DFT results

the (100) surface of cubic (Fm-3m) HfO2 (bare, lowest termination found) was studied in r2SCAN+rVV10 (remark: not checked against measurements; keeps its phase only while its symmetry is held), where its surface energy equals 2.98 J/m². the (111) surface of non-polar orthorhombic (Pbcn) ZrO2 (with water at a chemical potential of -1.5 eV from a free molecule's energy at 0 K, lowest termination found) was studied in r2SCAN+rVV10 (remark: this method missed its lab check; the Pbcn crystal isn't quite a minimum), where its surface energy equals 1.35 J/m². Within r2SCAN+rVV10, the (011) surface of antipolar orthorhombic (Pbca) Hf0.5Zr0.5O2 (long axis a, with water at a chemical potential of -1.5 eV from a free molecule's energy at 0 K, lowest termination found) (remark: not checked against measurements) is found to have a surface energy of 2.06 J/m² and a water coverage of 0 H2O per nm².